Calculated properties

When Sc₂₃ReSe₂₄S₂₄ (space group P1, triclinic) is calculated with r2SCAN (remark: the magnetic order is undecided), the net spin moment is 0.03 μB per atom.
We ran r2SCAN+rVV10 on Bi₃InTe₄ (space group R3̄m, rhombohedral) and found that its net spin moment is 0.00 μB per atom.
When Li2GeN2 (space group P21/c) is calculated with r2SCAN, the net spin moment is 0.00 μB per atom.
When ordered MgSn₀.₉₃₇₅Si₀.₀₆₂₅P₂ (space group I4̄, tetragonal) is calculated with r2SCANh, the net spin moment is 0.00 μB per atom.
We ran r2SCAN on PaRu₂Al (space group P4/mmm, tetragonal) and found that its net spin moment is 0.00 μB per atom.
We ran r2SCAN+rVV10 on NaDyS₂ (space group R3̄m, rhombohedral) (remark: 4f moments left out) and found that its net spin moment is 0.00 μB per atom.
We ran r2SCAN on YPt₈ (space group I4/mmm, tetragonal) and found that its net spin moment is 0.00 μB per atom.
When PdBe₂ (space group Fddd, orthorhombic) is calculated with r2SCAN, the net spin moment is 0.00 μB per atom.